Formula & Symmetry & Theory & Result \\
\hline
tetragonal Fe1 Ir5 Mn2 & P4/mmm & r²SCAN & net magnetization 0.00 Bohr magnetons per atom \\
CaFe2Ge2 & C2/m & r²SCAN & density 5.75 g/cm3; cohesive energy per atom 4.14 eV/atom; N(E$_F$) 0.457 per eV per atom \\